α-alumina, Y–Zr defect pair (Y_Al–Zr_Al), lowest-energy configuration for each charge state
functional: DD-r2SCAN
remark: not checked against measurements
minimum principal component of the elastic dipole tensor, charge state +1, Fermi level at the valence band maximum (positive for expansion): 33.7 eV
elastic dipole P_mid (intermediate eigenvalue, positive for outward expansion of the crystal), charge +1, E_F = VBM: 43.9 eV
highest principal component of the elastic dipole tensor, P_max (charge state +1, Fermi level at the valence band maximum, positive for expansion of the host): 43.9 eV

the aqueous conversion of [Zn(C2H6O7P2)(H2O)4] (octahedral, singlet, ligand bound by 2 phosphoryl O, protonated at alcohol O and phosphoryl O ×2) to [Zn(C2H6O7P2)(H2O)3] (trigonal bipyramidal, singlet, ligand bound by 2 phosphoryl O, protonated at alcohol O and phosphoryl O ×2), balanced by liquid water; ligand, in any protonation state: 1-hydroxyethane-1,1-diphosphonate
functional: r2SCAN-D4/SMD//B3LYP-D4 with no outer waters
remark: not checked against measurements
standard Gibbs free energy change at 25 °C: 14.0 kJ mol⁻¹

cubic yttrium oxide, Ge at the Y position (Ge_Y), at the Y site with 6 O neighbors (average distance 2.28 Å), spin moment 1 μB in the -2 charge state and 0 μB in the -3 charge state
functional: r2SCAN
remark: such barriers missed their lab check, and real ones can be far lower
E_b,n (classical, CC diagram, q = -2 before capture): 0.15 eV
Marcus barrier for electron capture in charge state -2: 0.15 eV

amorphous In2O3, O atom (bonded to 3 In; 3.17 Å from the defect) at an O vacancy holding two H (charge 0; as two H on metals; the missing O was bonded to 4 In; nearest metals In at 2.1 Å, In at 2.2 Å, In at 2.4 Å, In at 2.9 Å and In at 3.9 Å)
functional: HSE06 on r2SCAN geometries
remark: such values missed their lab check; a learned potential made the glass
¹⁷O quadrupole coupling C_Q (eQV_zz/h): 5.96 MHz

monoclinic hafnium oxide (space group P21/c, no. 14), hafnium–oxygen divacancy (V_Hf–V_O), O site with Hf coordination number 3 and average bond distance 2.08 Å, supercell moment 0 μB for charge -2, 1 μB for charge -3, metastable atomic arrangement for charge -2
functional: r2SCAN
remark: the host also self-traps holes; such energies were too low in their lab check
vertical emission energy for radiative hole capture at charge state -3: 3.00 eV

pristine Mo(110), Co atom (in C11H10Co2O5; bonded to 4 C and Co, and to 2 Mo of the surface) of the adsorbed product of the step CCTBA → CO* + C11H10Co2O5* (CCTBA dissociates at its Co-C bond), adsorbate coverage of 0.89 per nm²
functional: PBEsol ΔSCF on r2SCAN+rVV10 geometries
remark: its lab check passed, but had no case like this; its calibration, in a metal, may not carry over; the product may have lower forms; less sure for a transition metal in a compound
Co 2p3/2 binding energy (referenced to the Fermi level, calibrated to one measured line): 779.02 eV

Si-O acid hydrolysis of Si(OH)3-OH by H3O⁺(aq), 6 extra explicit H2O, [etchant] = 1 M, associative pathway
functional: ωB97M-V/SMD//B3LYP-D4
remark: this method missed its lab check; probably too high, as the hydronium must stay beside the bond
G_rel of the reactant complex (RC) at 25 °C, with the infinitely separated reactants set to zero: 15.7 kJ mol⁻¹
free energy of intermediate 1 (adduct) at 25 °C with respect to the separated reactants: 58.5 kJ mol⁻¹
ΔG(IM2) relative to isolated reactants (adduct, T = 25 °C): 60.6 kJ mol⁻¹
free energy of the third transition state (Si-O bond breaking) with respect to the isolated reactants at 25 °C: 61.5 kJ mol⁻¹
ΔG of the product complex vs. separated reactants (25 °C): 18.2 kJ mol⁻¹

hydroxylated β-Ga2O3(010), with 5.8 terminal OH and 5.8 bridging OH per nm², reaction O-H* + GaMe2(OiPr) → O-GaMe(OiPr)* + CH4 (first ligand exchange), 1.37 nm² cell
functional: HSE06-D3(BJ)//r2SCAN+rVV10
remark: not checked against measurements; other bonds change too
energy of the adsorbed products relative to the separated reactants, before desorption: -2.54 eV

SiH2Cl on the Si-terminated (10-12) surface of NbSi2 precovered with 16.9 Nb/nm², supercell area of 1.53 nm²
functional: rev-vdW-DF2
remark: the surface itself rearranges; the layer rearranges into a lower form than its reference; an adsorbed state may be short-lived; the layer is metastable
adsorbate net charge from Bader charge analysis: -0.80 e
ΔΦ (after minus before adsorption): 0.24 eV
highest adsorbate normal-mode frequency (harmonic approximation): 2098 cm-1

CH3N(CH3)CH2CH2N(CH2)CH2(a) → CH3N(CH3)CH2CH2NCH2(a) + CH2(a), CoSi2(110), Co/Si termination
functional: rev-vdW-DF2
remark: this method missed its lab check
E_a from the adsorbed reactant: 0.59 eV

In-Ga-Zn oxide (amorphous, 1:3:6 metal atomic ratio), O atom (bonded to 1 In, 1 Ga and 2 Zn; to 1 Ga and 2 Zn without the defect; 3.92 Å from the defect) at interstitial H (charge -1; as H on metal; nearest metals Zn at 1.7 Å, Zn at 1.8 Å, Zn at 1.9 Å, Zn at 2.4 Å and Ga at 3.1 Å)
functional: r2SCAN
remark: not checked against measurements; a learned potential made the glass; usually not the lowest form at this charge; includes a lasting rearrangement of the glass; without the cell's charged background, about 0.2 eV higher per unit of positive charge; with the core hole its sign may differ
initial-state O 1s core-level binding energy shift relative to the O average in the defect-free film: -0.48 eV
ΔE_B(O 1s, initial state) with respect to the same site in the defect-free cell: -0.23 eV

dicobalt hexacarbonyl tert-butylacetylene adsorbed on bare β-Si3N4(0001), molecular adsorption, coverage 0.67 nm⁻²
functional: r2SCAN+rVV10
remark: partly dissociated, with a bond stretched by over 18%; the surface is metastable, as it has a lower form; at best metastable, as a reacted form is lower in r2SCAN+rVV10; a bond of the surface opens
shortest Co-Si bond length between adsorbate and surface: 2.22 Å
shortest Co-N bond length between adsorbate and surface: 2.14 Å
shortest C-Si bond length between adsorbate and surface: 1.80 Å
shortest O-Si bond length between adsorbate and surface: 1.65 Å
shortest C-N bond length between adsorbate and surface: 1.29 Å
largest change in Co-C bond length on adsorption: 2.752 Å